Simulation summary

When a Zn atom (bonded to 4 O; 3.79 Å from the defect) at an O vacancy holding one H (charge -1; as H on metal; the missing O was bonded to 1 In, 1 Ga and 1 Zn; nearest metals Zn at 1.6 Å, Ga at 2.0 Å, In at 2.5 Å, Ga at 3.2 Å and Zn at 3.7 Å) in a-InGaZnO₄ (low density, 4.75 g/cc) is calculated with r2SCAN (remark: not checked against measurements; a learned potential made the glass; metals trap two of the electrons, and in HSE06 such forms are almost never as stable as charge +1; without the cell's charged background, about 0.2 eV higher per unit of positive charge; with the core hole its sign may differ), the initial-state Zn 1s core-level shift (CLS) from the mean Zn binding energy in the defect-free film is -0.74 eV and the Zn 1s binding energy shift in the initial-state approximation, relative to the same atom without the defect is -0.13 eV.